Crystal & Symmetry & Theory & Result \\
\hline
Bi$_{2}$CuTiS$_{5}$ & Cmc2$_{1}$ & r2SCAN+rVV10 & mean Bader basin volume (Bi) 22.3 Å³; mean Bader basin volume (Cu) 12.3 Å³; mean Bader basin volume (Ti) 9.4 Å³; mean Bader basin volume (S) 23.5 Å³ \\
HfFe4B2 & P42/mnm & r2SCAN & mean Bader basin volume (Hf) 12.4 Å³; mean Bader basin volume (Fe) 10.8 Å³; mean Bader basin volume (B) 10.0 Å³ \\
Sr3Pu2HfAs6 & C2/m & r2SCAN+rVV10 & mean Bader basin volume (Sr) 19.5 Å³; mean Bader basin volume (Pu) 21.1 Å³; mean Bader basin volume (Hf) 15.0 Å³; mean Bader basin volume (As) 34.0 Å³ \\
Nd$_{3}$Au$_{3}$Sb$_{4}$ & I$\bar{4}$3d & r2SCAN+rVV10 & mean Bader basin volume (Nd) 20.1 Å³; mean Bader basin volume (Au) 24.6 Å³; mean Bader basin volume (Sb) 29.5 Å³ \\